First-principles data

YSn3 (Fm-3m, no. 225) by DFT-PBEsol -> unit-cell edge length a 7.525 angstrom, density 6.936 g cm⁻³, mean NN distance 3.259 angstrom, shortest Sn–neighbor distance in the first coordination shell 3.259 angstrom, longest center-to-vertex distance in the Sn coordination polyhedron 3.259 angstrom